formula  symmetry  theory  result
GeSi₅  #156  optB88-vdW  calculated E_g (direct) 1.367 eV
Ca6N2SbAs  Fm-3m  optB86b-vdW  calculated largest eigenvalue gap in the neighborhood of the Fermi level 0.551 eV; calculated electronic gap between occupied and empty levels 0.551 eV